* monoclinic CoTaTe2 [P21/c, no. 14]: r²SCAN+rVV10 average net Bader charge per Co atom -0.26 e, average net Bader charge per Ta atom 1.21 e, average net Bader charge per Te atom -0.47 e
* RaMgBiH [P3m1]: r²SCAN+rVV10 average net Bader charge per Ra atom 1.37 e, average net Bader charge per Mg atom 1.51 e, average net Bader charge per Bi atom -2.07 e, average net Bader charge per H atom -0.82 e
* triclinic C4H6Cl2N2OV [P-1, no. 2]: r²SCAN+rVV10 average net Bader charge per V atom 2.01 e, average net Bader charge per C atom 0.54 e, average net Bader charge per O atom -0.77 e, average net Bader charge per N atom -1.40 e, average net Bader charge per H atom 0.13 e, average net Bader charge per Cl atom -0.66 e
* Co2P3O10 [P-1]: r²SCAN+U average net Bader charge per Co atom 1.66 e, average net Bader charge per P atom 3.88 e, average net Bader charge per O atom -1.50 e
* rhombohedral CaMg4Zn2 [R-3m, no. 166]: r2SCAN average net Bader charge per Ca atom 1.35 e, average net Bader charge per Mg atom 1.20 e, average net Bader charge per Zn atom -3.07 e
* orthorhombic Ca7Sn6 [Pnma, no. 62]: r2SCAN average net Bader charge per Ca atom 1.36 e, average net Bader charge per Sn atom -1.59 e
* tetragonal CdGd2Pd2 [P4/mbm, no. 127]: r2SCAN average net Bader charge per Gd atom 1.51 e, average net Bader charge per Pd atom -1.29 e, average net Bader charge per Cd atom -0.44 e
* rhombohedral IrMgO6Y2 [R3, no. 146]: r2SCAN average net Bader charge per Y atom 2.24 e, average net Bader charge per Mg atom 1.76 e, average net Bader charge per Ir atom 1.71 e, average net Bader charge per O atom -1.32 e